First-principles data

formula; space group; functional; atomic volume [Å^3/atom]
LaNb2B6; Immm; r²SCAN; 11
Al1 N1 O1 Zn1; Pmc2₁; r2SCANh; 11